Computed values

DFT (LDA) run on Al3TiRh4 in P4/mmm finished: density of electronic states g(E) within roughly 0.2 eV on either side of the Fermi level = 0.550 states/eV per atom
hybrid DFT (HSE06) run on β-manganese monoboride, (100)-plane biaxial strain: -2% finished: density of electronic states g(E) within roughly 0.2 eV on either side of the Fermi level = 0.261 states/eV per atom, spin polarisation of the electronic states near the Fermi level = -13.72 %, largest on-site spin moment = 3.241 μB
r2SCAN+rVV10 run on Nb5Zn in Cmmm finished: density of electronic states g(E) within roughly 0.2 eV on either side of the Fermi level = 0.979 states/eV per atom
r2SCAN+SOC run on MgNbCu4 in F-43m, on the lattice of MgZrCu4 finished: density of electronic states g(E) within roughly 0.2 eV on either side of the Fermi level = 0.781 states/eV per atom
N12 run on ZrNi2Hg3 in P6/mmm finished: density of electronic states g(E) within roughly 0.2 eV on either side of the Fermi level = 0.734 states/eV per atom
LDA (VWN) run on Mg2Co3Ga in R-3m, (0001)-plane biaxial strain: +1% finished: density of electronic states g(E) within roughly 0.2 eV on either side of the Fermi level = 1.052 states/eV per atom, spin polarisation of the electronic states near the Fermi level = -57.92 %, largest on-site spin moment = 1.207 μB
optB88-vdW run on V4In3 in P6/mmm, using the Ti4In3 cell parameters finished: density of electronic states g(E) within roughly 0.2 eV on either side of the Fermi level = 1.175 states/eV per atom, spin polarisation of the electronic states near the Fermi level = 36.44 %
DFT-PBEsol run on CaAgZnAl2 in Imm2 finished: density of electronic states g(E) within roughly 0.2 eV on either side of the Fermi level = 0.456 states/eV per atom, direction-averaged Drude plasma frequency = 6.436 eV, product of resistivity and electron mean free path, averaged over directions = 10.14 10⁻¹⁶ Ω m²
DFT-PBEsol run on SnPbGe4 in Imm2 finished: density of electronic states g(E) within roughly 0.2 eV on either side of the Fermi level = 0.175 states/eV per atom, Voigt–Reuss–Hill shear modulus = 25.20 GPa, aggregate Young's modulus Y (VRH) = 64.92 GPa, polycrystalline Poisson's ratio ν (Hill average) = 0.288, polycrystalline longitudinal sound velocity = 3.687 km/s, isotropic aggregate V_S = 2.011 km/s
SCAN+rVV10 run on PtPd in P-6m2 finished: density of electronic states g(E) within roughly 0.2 eV on either side of the Fermi level = 1.653 states/eV per atom, avg. Fermi velocity v_F = 3.290 10⁵ m/s
LDA+U run on EuMoCoP2 in I-4m2 finished: density of electronic states g(E) within roughly 0.2 eV on either side of the Fermi level = 0.739 states/eV per atom, spin polarisation of the electronic states near the Fermi level = 5.41 %, largest on-site spin moment = 6.704 μB
DFT-PBEsol run on Hf2Pd3Ag in P4mm finished: density of electronic states g(E) within roughly 0.2 eV on either side of the Fermi level = 0.357 states/eV per atom, Voigt–Reuss–Hill shear modulus = 62.76 GPa, aggregate Young's modulus Y (VRH) = 167.5 GPa, elastic constant C11 = 213.6 GPa, elastic constant C12 = 164.9 GPa, elastic constant C13 = 121.3 GPa
PBEsol+SOC run on Fe4Cu5 in I4/mmm finished: density of electronic states g(E) within roughly 0.2 eV on either side of the Fermi level = 0.651 states/eV per atom, largest on-site spin moment = 2.426 μB, maximum absolute site-resolved orbital moment m_orb = 0.048 μB
rVV10 run on W3Se4Te2 in P-3m1 finished: density of electronic states g(E) within roughly 0.2 eV on either side of the Fermi level = 0.368 states/eV per atom
DFT (r2SCAN) run on Ba3CoO6 in C2/m, using the Ba3IrO6 cell parameters finished: density of electronic states g(E) within roughly 0.2 eV on either side of the Fermi level = 0.403 states/eV per atom, spin polarisation of the electronic states near the Fermi level = -99.54 %
DFT-PBEsol run on LaNi2P2 in I4/mmm, +1% biaxial strain in the (001) plane finished: density of electronic states g(E) within roughly 0.2 eV on either side of the Fermi level = 0.378 states/eV per atom, direction-averaged Drude plasma frequency = 4.109 eV, Drude plasma frequency for light polarized in the basal plane = 3.903 eV, ω_p ∥ c = 4.494 eV, product of resistivity and electron mean free path, averaged over directions = 14.82 10⁻¹⁶ Ω m², (ρλ)_ab = 16.48 10⁻¹⁶ Ω m²
MS-B86bl run on YCu4Al in F-43m, using the ScCu4Al cell parameters finished: density of electronic states g(E) within roughly 0.2 eV on either side of the Fermi level = 0.139 states/eV per atom
hybrid DFT (HSE06) run on ZrPt5Sb in P4/mmm finished: density of electronic states g(E) within roughly 0.2 eV on either side of the Fermi level = 0.372 states/eV per atom
DFT (r2SCAN) run on A15 V3Sb in Pm-3n (remark: doubtful: the average over energy may be far from the value at the Fermi level itself, and can even change the other way) finished: density of electronic states g(E) within roughly 0.2 eV on either side of the Fermi level = 0.497 states/eV per atom
DFT (r2SCAN) run on MgZr6Sn in P-6m2 finished: density of electronic states g(E) within roughly 0.2 eV on either side of the Fermi level = 0.697 states/eV per atom
rev-vdW-DF2 run on VRh3 in Pm-3m, -0.75% uniaxial strain along [111] finished: density of electronic states g(E) within roughly 0.2 eV on either side of the Fermi level = 0.607 states/eV per atom, avg. Fermi velocity v_F = 4.829 10⁵ m/s, energy difference ΔE with respect to the unstrained lattice = 1.195 meV per atom, σ_uniaxial (tensile > 0) = -3.753 GPa
r2SCAN+SOC run on MgHfZrAg in P4mm finished: density of electronic states g(E) within roughly 0.2 eV on either side of the Fermi level = 0.399 states/eV per atom, avg. Fermi velocity v_F = 4.893 10⁵ m/s
DFT (LDA) run on PbSn in R-3m, -3% strain applied along the [1-100] axis finished: density of electronic states g(E) within roughly 0.2 eV on either side of the Fermi level = 0.132 states/eV per atom, energy difference ΔE with respect to the unstrained lattice = 4.879 meV per atom, σ_uniaxial (tensile > 0) = -1.516 GPa
hybrid DFT (HSE06) run on Y2Al2Se in R-3m finished: density of electronic states g(E) within roughly 0.2 eV on either side of the Fermi level = 0.282 states/eV per atom